With the RPA on a second structure type (on r2SCAN's orbitals), we obtain for ZrAuIn in F-43m (type: ZrBeSi) a relative energy of the ZrBeSi-type form by the RPA of 37 meV per atom.